When Mg3YLu2Ir2Au (Amm2, orthorhombic) is calculated with PET-MAD-S 1.6 (machine-learned potential), the polycrystalline transverse sound velocity is 1.822 km/s and the elastic Debye temperature θ_D is 223.5 K.

When Hf4Zr2CO2 (C2/m, monoclinic) is calculated with r2SCAN, the polycrystalline transverse sound velocity is 2.684 km/s and the elastic Debye temperature θ_D is 355.9 K.

We ran MACE-MPA-0 (machine-learned potential) on V3Se2S2 (Cm, monoclinic) and found that its polycrystalline transverse sound velocity is 3.155 km/s and its elastic Debye temperature θ_D is 404.4 K.

When Zr5Fe4Co (P4/mmm, tetragonal) is calculated with PBEsol, the polycrystalline transverse sound velocity is 2.620 km/s and the elastic Debye temperature θ_D is 353.1 K.

We ran PBEsol on In4AlP4As (I-4m2, tetragonal) and found that its polycrystalline transverse sound velocity is 2.684 km/s and its elastic Debye temperature θ_D is 305.7 K.

When Li3AgHg2Si2Se8 (P1) is calculated with PET-MAD-S 1.6 (machine-learned potential), the polycrystalline transverse sound velocity is 1.645 km/s and the elastic Debye temperature θ_D is 188.8 K.

We ran r2SCAN on RbKZrCl6 (I-4, tetragonal) and found that its polycrystalline transverse sound velocity is 1.357 km/s and its elastic Debye temperature θ_D is 146.9 K.

When LiBa2AlS4 (P21/m, monoclinic) is calculated with PBEsol, the polycrystalline transverse sound velocity is 2.380 km/s and the elastic Debye temperature θ_D is 274.2 K.

When Sc4SiGeO10 (I-4m2, tetragonal) is calculated with rigid-ion Morse (force field), the polycrystalline transverse sound velocity is 5.062 km/s and the elastic Debye temperature θ_D is 718.7 K.

We ran PET-OMat-S (machine-learned potential) on Ti6W3Co2Ni (Cmmm) and found that its polycrystalline transverse sound velocity is 2.434 km/s and its elastic Debye temperature θ_D is 332.5 K.

We ran PET-MAD-S 1.6 (machine-learned potential) on La2Au2Cu3Pt (Cm, monoclinic) and found that its polycrystalline transverse sound velocity is 1.507 km/s and its elastic Debye temperature θ_D is 187.3 K.

When Sr3Pd3GaSn2 (Amm2, orthorhombic) is calculated with PET-OMAD-S (machine-learned potential), the polycrystalline transverse sound velocity is 1.930 km/s and the elastic Debye temperature θ_D is 226.3 K.

When HfSc3Ge4Sb4 (I4mm) is calculated with PET-OMAD-S (machine-learned potential), the polycrystalline transverse sound velocity is 2.687 km/s and the elastic Debye temperature θ_D is 323.5 K.

When Ta3NbCo2Si4 (C2, monoclinic) is calculated with r2SCAN, the polycrystalline transverse sound velocity is 3.737 km/s and the elastic Debye temperature θ_D is 513.9 K.

When ZrTi3V6Ir2 (R3m, rhombohedral) is calculated with r2SCAN, the polycrystalline transverse sound velocity is 3.104 km/s and the elastic Debye temperature θ_D is 417.0 K.

When ordered Mg0.5Hg0.5S (Pmc21, orthorhombic) is calculated with PBEsol, the polycrystalline transverse sound velocity is 1.805 km/s and the elastic Debye temperature θ_D is 210.3 K.

We ran PBEsol on Cs2Ca2H2Cl3F (Fmmm, orthorhombic) and found that its polycrystalline transverse sound velocity is 2.370 km/s and its elastic Debye temperature θ_D is 269.2 K.

When CsKAcBiTe4 (P2/m, monoclinic) is calculated with r2SCAN, the polycrystalline transverse sound velocity is 1.572 km/s and the elastic Debye temperature θ_D is 149.1 K.

When La3PdPtGe4 (Cm, monoclinic) is calculated with PET-MAD-S 1.6 (machine-learned potential), the polycrystalline transverse sound velocity is 2.127 km/s and the elastic Debye temperature θ_D is 248.4 K.

When YSc5Rh3Pd3 (Imm2, orthorhombic) is calculated with r2SCAN, the polycrystalline transverse sound velocity is 2.244 km/s and the elastic Debye temperature θ_D is 288.5 K.

We ran PBEsol on RbKMn2Cl6 (Cmmm, orthorhombic) and found that its polycrystalline transverse sound velocity is 2.338 km/s and its elastic Debye temperature θ_D is 268.1 K.

We ran MACE-MPA-0 (machine-learned potential) on TiV3B4 (Cm, monoclinic) and found that its polycrystalline transverse sound velocity is 5.986 km/s and its elastic Debye temperature θ_D is 932.2 K.

We ran MACE-MPA-0 (machine-learned potential) on ZrPt4Hg3Au (Fmm2) (remark: doubtful: it relaxed to a cell whose proportions differ from the given one's by over 8%) and found that its polycrystalline transverse sound velocity is 1.185 km/s and its elastic Debye temperature θ_D is 152.7 K.

We ran r2SCAN on Ca3HfTi2Ir3Ga3 (Imm2, orthorhombic) and found that its polycrystalline transverse sound velocity is 2.315 km/s and its elastic Debye temperature θ_D is 300.7 K.

When Ti2PdSiGe (Pmc21, orthorhombic) is calculated with PET-OMAD-S (machine-learned potential), the polycrystalline transverse sound velocity is 3.454 km/s and the elastic Debye temperature θ_D is 464.2 K.

We ran PBEsol on La2NiPdZn (Cm) and found that its polycrystalline transverse sound velocity is 1.679 km/s and its elastic Debye temperature θ_D is 204.8 K.

When Cs8K2Cu2O4TeS (I4/mmm, tetragonal) is calculated with MACE-MPA-0+D3(BJ) (machine-learned potential), the polycrystalline transverse sound velocity is 1.585 km/s and the elastic Debye temperature θ_D is 162.2 K.

We ran PET-OMat-S+D3(BJ) (machine-learned potential) on Al3GaSe4TeS (Pm, monoclinic) and found that its polycrystalline transverse sound velocity is 2.236 km/s and its elastic Debye temperature θ_D is 245.1 K.

When ordered Si0.5Ge0.5C (Pmn21, orthorhombic) is calculated with PET-OMat-S (machine-learned potential), the polycrystalline transverse sound velocity is 5.529 km/s and the elastic Debye temperature θ_D is 796.7 K.

When Ti2Pt2CoCu3 (Pm, monoclinic) is calculated with EAM (force field), the polycrystalline transverse sound velocity is 1.804 km/s and the elastic Debye temperature θ_D is 254.7 K.

We ran MACE-MPA-0 (machine-learned potential) on Y3TiO6 (R3, rhombohedral) and found that its polycrystalline transverse sound velocity is 3.333 km/s and its elastic Debye temperature θ_D is 465.2 K.

When Rb2PdO2 (Immm, orthorhombic) is calculated with PBEsol, the polycrystalline transverse sound velocity is 2.076 km/s and the elastic Debye temperature θ_D is 266.4 K.